r2SCAN+rVV10 predicts that RbCu2IBr2 (Cmcm) has a magnetization M of 0.00 μB/atom.

HSEsol gives RbTlPb2F6 (P4mm) a magnetization M of 0.00 μB/atom.

r2SCAN+U gives A-site-ordered perovskite CeCu3Cr4O12 (remark: the magnetic order is undecided) a magnetization M of 0.05 μB/atom.

r2SCAN+U predicts that CoCrO(PO4) (#74) has an enthalpy of formation of -2.19 eV per atom.

GGA-PBE predicts that Pd9In (#65) has a density of 11.31 g/cc, a formation energy ΔEcp relative to the most competing phases of 9 meV/atom, a cohesive energy per atom of 3.75 eV per atom and a DOS at the Fermi level of 1.61 per eV per atom.

r²SCAN gives Lu2InC (#194) an incompressibility of 82 GPa.

r²SCAN predicts that ScAg4 (#87) has a magnetization M of 0.00 μB/atom.

r2SCAN+rVV10 predicts that Y2SiI2 (#164) has a calculated VBM–CBM gap of 0.21 eV.